Calculations on BN(C(CH3)(NCH3))(CH3)* → Me-amd* + B* on Ru(0001) (Me-amd: N,N'-dimethylacetamidinate) with harmonic transition-state theory on r2SCAN+rVV10//rev-vdW-DF2 (remark: the same calculation in rev-vdW-DF2 missed its lab check on barriers) yield a log10 of the forward rate constant in s⁻¹ (200 °C) of 1.3, a log10 of the forward rate constant in s⁻¹ (300 °C) of 3.3, a log10 of the forward rate constant in s⁻¹ (400 °C) of 4.7 and a log10 of the backward rate constant in s⁻¹ (300 °C, per site at unit coverages) of 7.3.
Calculations on CH3CH(CH3)NC* + O* → CH3CH(CH2)NC* + OH* on Ni(111) with harmonic transition-state theory on r2SCAN+rVV10//rev-vdW-DF2 (remark: the same calculation in rev-vdW-DF2 missed its lab check on barriers) yield a log10 of the forward rate constant in s⁻¹ (200 °C, per site at unit coverages) of -0.9, a log10 of the forward rate constant in s⁻¹ (300 °C, per site at unit coverages) of 1.4, a log10 of the forward rate constant in s⁻¹ (400 °C, per site at unit coverages) of 3.0 and a log10 of the backward rate constant in s⁻¹ (300 °C, per site at unit coverages) of 4.9.
Calculations on C6H6* + O* → cyclo[CCHCHCHCHCH]* + OH* on the Mo(111) surface with harmonic transition-state theory on rev-vdW-DF2 (remark: this method missed its lab check on barriers) yield a log10 of the forward rate constant in s⁻¹ (200 °C, per site at unit coverages) of 0.8, a log10 of the forward rate constant in s⁻¹ (300 °C, per site at unit coverages) of 2.9, a log10 of the forward rate constant in s⁻¹ (400 °C, per site at unit coverages) of 4.4 and a log10 of the backward rate constant in s⁻¹ (300 °C, per site at unit coverages) of 8.4.
Calculations on the reaction BC* → B* + C* on Ru/Si-terminated CsCl-type RuSi(110) with harmonic transition-state theory on rev-vdW-DF2 (remark: this method missed its lab check on barriers; the surface itself rearranges) yield a log10 of the forward rate constant in s⁻¹ (200 °C) of -0.2, a log10 of the forward rate constant in s⁻¹ (300 °C) of 2.1 and a log10 of the forward rate constant in s⁻¹ (400 °C) of 3.8.
Calculations on the reaction SiH3Cl* → SiH2Cl* + H* on Si-terminated ZrSi2(021) (axes c < a < b) with harmonic transition-state theory on rev-vdW-DF2 (remark: this method missed its lab check on barriers; DFT didn't follow the whole path) yield a log10 of the forward rate constant in s⁻¹ (200 °C) of 9.9, a log10 of the forward rate constant in s⁻¹ (300 °C) of 10.3, a log10 of the forward rate constant in s⁻¹ (400 °C) of 10.6, a log10 of the backward rate constant in s⁻¹ (300 °C, per site at unit coverages) of 0.0 and a log10 of the reaction probability per collision from the gas (300 °C) of -1.5.
With harmonic transition-state theory on RPBE//rev-vdW-DF2, we obtain for the reaction Rh(acac)3* → Rh(CH3C(O)CHC(CH2)O)(acac)2* + H* on Rh(111) precovered with 1.3 acac per nm² (1.57 nm² cell, acac: acetylacetonate) (remark: may be too fast, as any rise to the separated fragments isn't counted; the reactant is unbound in this method, so this means little) a log10 of the forward rate constant in s⁻¹ (200 °C) of 8.7, a log10 of the forward rate constant in s⁻¹ (300 °C) of 9.4 and a log10 of the forward rate constant in s⁻¹ (400 °C) of 10.0.
With harmonic transition-state theory on optB88-vdW//rev-vdW-DF2, we obtain for the elementary step *IrF6 + *SiCl3 → *IrF5 + *SiCl3F on the Si-terminated (011) surface of IrSi (b < a < c setting) (remark: the same calculation in rev-vdW-DF2 missed its lab check on barriers; only an estimate, as no saddle converged; further bonds break past the saddle) a log10 of the forward rate constant in s⁻¹ (200 °C, per site at unit coverages) of 10.4, a log10 of the forward rate constant in s⁻¹ (300 °C, per site at unit coverages) of 10.7, a log10 of the forward rate constant in s⁻¹ (400 °C, per site at unit coverages) of 10.8 and a log10 of the backward rate constant in s⁻¹ (300 °C, per site at unit coverages) of -0.4.
Calculations on the elementary step MoO(NH2)Cl3* → MoO(NH2)Cl2* + Cl* on β-Mo2N(001) (Mo/N termination) with harmonic transition-state theory on optB88-vdW//rev-vdW-DF2 (remark: the same calculation in rev-vdW-DF2 missed its lab check on barriers) yield a log10 of the forward rate constant in s⁻¹ (200 °C) of 11.4, a log10 of the forward rate constant in s⁻¹ (300 °C) of 11.7, a log10 of the forward rate constant in s⁻¹ (400 °C) of 11.8 and a log10 of the backward rate constant in s⁻¹ (300 °C, per site at unit coverages) of 4.0.
Calculations on the surface reaction CH3NC(CH2)NCH2_ads → CH3NC(CH2)N_ads + CH2_ads on NiSi2(111), Si termination with harmonic transition-state theory on rev-vdW-DF2 (remark: this method missed its lab check on barriers) yield a log10 of the forward rate constant in s⁻¹ (200 °C) of 2.5, a log10 of the forward rate constant in s⁻¹ (300 °C) of 4.3, a log10 of the forward rate constant in s⁻¹ (400 °C) of 5.6 and a log10 of the backward rate constant in s⁻¹ (300 °C, per site at unit coverages) of 4.9.
Calculations on Al(N(CH3)2)* + H* → Al* + HN(CH3)2* on Al/Sc-terminated Al3Sc(111) with harmonic transition-state theory on r2SCAN+rVV10//rev-vdW-DF2 (remark: the same calculation in rev-vdW-DF2 missed its lab check on barriers; the saddle is only one stage's, and another may be higher; a lower path, on which other bonds change too, may exist; DFT didn't follow the whole path) yield a log10 of the forward rate constant in s⁻¹ (200 °C, per site at unit coverages) of -3.9, a log10 of the forward rate constant in s⁻¹ (300 °C, per site at unit coverages) of -1.0, a log10 of the forward rate constant in s⁻¹ (400 °C, per site at unit coverages) of 1.0 and a log10 of the backward rate constant in s⁻¹ (300 °C, per site at unit coverages) of 2.4.
With harmonic transition-state theory on r2SCAN+rVV10//rev-vdW-DF2, we obtain for the reaction SiHOH* → OH* + SiH* on Mo/Si-terminated tetragonal MoSi2(110) (remark: the same calculation in rev-vdW-DF2 missed its lab check on barriers) a log10 of the forward rate constant in s⁻¹ (200 °C) of -0.2, a log10 of the forward rate constant in s⁻¹ (300 °C) of 2.0, a log10 of the forward rate constant in s⁻¹ (400 °C) of 3.6 and a log10 of the backward rate constant in s⁻¹ (300 °C, per site at unit coverages) of 3.9.
Calculations on the reaction CHC* → C2* + H* on W(110) with harmonic transition-state theory on optB88-vdW//rev-vdW-DF2 (remark: the same calculation in rev-vdW-DF2 missed its lab check on barriers) yield a log10 of the forward rate constant in s⁻¹ (200 °C) of 3.5, a log10 of the forward rate constant in s⁻¹ (300 °C) of 5.2, a log10 of the forward rate constant in s⁻¹ (400 °C) of 6.4 and a log10 of the backward rate constant in s⁻¹ (300 °C, per site at unit coverages) of 3.3.
With harmonic transition-state theory on RPBE//rev-vdW-DF2, we obtain for SiH2Cl(ads) → SiHCl(ads) + H(ads) on Si-terminated PtSi(011) (axes b < a < c) a log10 of the forward rate constant in s⁻¹ (200 °C) of 5.1, a log10 of the forward rate constant in s⁻¹ (300 °C) of 6.3, a log10 of the forward rate constant in s⁻¹ (400 °C) of 7.2 and a log10 of the backward rate constant in s⁻¹ (300 °C, per site at unit coverages) of 5.3.
With harmonic transition-state theory on RPBE//rev-vdW-DF2, we obtain for the reaction Ta(HN(CH3)2)(N(CH3)2)N* → Ta(N(CH3)2)N* + HN(CH3)2* on N-terminated ε-TaN(10-11) a log10 of the forward rate constant in s⁻¹ (200 °C) of 6.7, a log10 of the forward rate constant in s⁻¹ (300 °C) of 8.1, a log10 of the forward rate constant in s⁻¹ (400 °C) of 9.0 and a log10 of the backward rate constant in s⁻¹ (300 °C, per site at unit coverages) of 2.2.
With harmonic transition-state theory on rev-vdW-DF2, we obtain for the reaction HCl* → Cl* + H* on Si-terminated MnP-type RhSi(011) (axes b < a < c) (remark: this method missed its lab check on barriers) a log10 of the forward rate constant in s⁻¹ (200 °C) of 11.5, a log10 of the forward rate constant in s⁻¹ (300 °C) of 11.6, a log10 of the forward rate constant in s⁻¹ (400 °C) of 11.7, a log10 of the backward rate constant in s⁻¹ (300 °C, per site at unit coverages) of 1.5 and a log10 of the reaction probability per collision from the gas (300 °C) of -0.2.
With harmonic transition-state theory on rev-vdW-DF2, we obtain for formation of cyclo[CH2CH2CH2CH2CHCH]* and H* from cyclo[CH2CH2CH2CH2CH2CH]* on the Co(0001) facet (remark: this method missed its lab check on barriers) a log10 of the forward rate constant in s⁻¹ (200 °C) of 11.1, a log10 of the forward rate constant in s⁻¹ (300 °C) of 11.4, a log10 of the forward rate constant in s⁻¹ (400 °C) of 11.7 and a log10 of the backward rate constant in s⁻¹ (300 °C, per site at unit coverages) of 6.8.
Calculations on the dissociation of adsorbed SiCl(CH3)3 into adsorbed Si(CH3)3 and Cl on Cu(111) with harmonic transition-state theory on optB88-vdW//rev-vdW-DF2 (remark: the same calculation in rev-vdW-DF2 missed its lab check on barriers) yield a log10 of the forward rate constant in s⁻¹ (200 °C) of 1.0, a log10 of the forward rate constant in s⁻¹ (300 °C) of 2.9, a log10 of the forward rate constant in s⁻¹ (400 °C) of 4.3, a log10 of the backward rate constant in s⁻¹ (300 °C, per site at unit coverages) of 3.0 and a log10 of the reaction probability per collision from the gas (300 °C) of -8.2.
Calculations on dissociation of adsorbed Si2H6 into 2 adsorbed SiH3 on the Si-terminated NbSi2(10-12) surface with harmonic transition-state theory on optB88-vdW//rev-vdW-DF2 (remark: the same calculation in rev-vdW-DF2 missed its lab check on barriers; it probably has a faster way to split; the saddle is mainly another motion than the bond's breaking) yield a log10 of the forward rate constant in s⁻¹ (200 °C) of 9.4, a log10 of the forward rate constant in s⁻¹ (300 °C) of 9.9, a log10 of the forward rate constant in s⁻¹ (400 °C) of 10.3, a log10 of the backward rate constant in s⁻¹ (300 °C, per site at unit coverages) of 2.2 and a log10 of the reaction probability per collision from the gas (300 °C) of -0.1.
Calculations on the reaction H2* → 2 H* on Ir(111) precovered with 13.6 F per nm² (1.03 nm² cell) with harmonic transition-state theory on RPBE//rev-vdW-DF2 yield a log10 of the forward rate constant in s⁻¹ (200 °C) of 9.5, a log10 of the forward rate constant in s⁻¹ (300 °C) of 10.0, a log10 of the forward rate constant in s⁻¹ (400 °C) of 10.4, a log10 of the backward rate constant in s⁻¹ (300 °C, per site at unit coverages) of 10.4 and a log10 of the reaction probability per collision from the gas (300 °C, if the layer doesn't block it) of -1.0.
Calculations on the reaction AlH3* → AlH2* + H* on Al/Rh-terminated RhAl(110) with harmonic transition-state theory on RPBE//rev-vdW-DF2 yield a log10 of the forward rate constant in s⁻¹ (200 °C) of 12.8, a log10 of the forward rate constant in s⁻¹ (300 °C) of 12.9, a log10 of the forward rate constant in s⁻¹ (400 °C) of 12.9, a log10 of the backward rate constant in s⁻¹ (300 °C, per site at unit coverages) of 12.3 and a log10 of the reaction probability per collision from the gas (300 °C) of 0.0.
Calculations on the reaction Ti(N(CH3)2)2(NH3)(Cp)* → Ti(N(CH3)2)2(NH2)(Cp)* + H* on N/Ti-terminated TiN(100) with harmonic transition-state theory on optB88-vdW//rev-vdW-DF2 (remark: the same calculation in rev-vdW-DF2 missed its lab check on barriers; the barrier may be too low, as DFT didn't follow the whole path) yield a log10 of the forward rate constant in s⁻¹ (200 °C) of 3.5, a log10 of the forward rate constant in s⁻¹ (300 °C) of 5.0, a log10 of the forward rate constant in s⁻¹ (400 °C) of 6.0 and a log10 of the backward rate constant in s⁻¹ (300 °C, per site at unit coverages) of 0.3.
With harmonic transition-state theory on r2SCAN+rVV10//rev-vdW-DF2, we obtain for the elementary step Si2_ads → 2 Si_ads at the Al-terminated Al3Ti(110) surface (remark: the same calculation in rev-vdW-DF2 missed its lab check on barriers) a log10 of the forward rate constant in s⁻¹ (200 °C) of 9.9, a log10 of the forward rate constant in s⁻¹ (300 °C) of 10.4, a log10 of the forward rate constant in s⁻¹ (400 °C) of 10.8 and a log10 of the backward rate constant in s⁻¹ (300 °C, per site at unit coverages) of 8.1.
With harmonic transition-state theory on r2SCAN+rVV10//rev-vdW-DF2, we obtain for the dissociation of adsorbed CH3F into adsorbed CH3 and F on the Ni/Si-terminated NiSi(111) surface (remark: the same calculation in rev-vdW-DF2 missed its lab check on barriers; a structure isn't fully relaxed) a log10 of the forward rate constant in s⁻¹ (200 °C) of 9.1, a log10 of the forward rate constant in s⁻¹ (300 °C) of 9.6, a log10 of the forward rate constant in s⁻¹ (400 °C) of 10.0, a log10 of the backward rate constant in s⁻¹ (300 °C, per site at unit coverages) of -19.4 and a log10 of the reaction probability per collision from the gas (300 °C) of -2.2.
With harmonic transition-state theory on rev-vdW-DF2, we obtain for the reaction TiCpCl3* + SiH3* → TiCpCl2* + SiH3Cl* on Si-terminated TiSi(210) (axes b < c < a) (remark: this method missed its lab check on barriers) a log10 of the forward rate constant in s⁻¹ (200 °C, per site at unit coverages) of 9.9, a log10 of the forward rate constant in s⁻¹ (300 °C, per site at unit coverages) of 10.3, a log10 of the forward rate constant in s⁻¹ (400 °C, per site at unit coverages) of 10.6 and a log10 of the backward rate constant in s⁻¹ (300 °C, per site at unit coverages) of 8.0.